DFT results

According to AFQMC on cohesion (against r2SCAN), magnesium molybdenum nitride (MgMo2N4) [R-3m] has a correction by AFQMC to the cohesive energy of 0.29 eV per atom. According to AFQMC on cohesion (against r2SCAN), strontium magnesium antimonide (SrMg2Sb2) [P-3m1] has a correction by AFQMC to the cohesive energy of 0.03 eV per atom.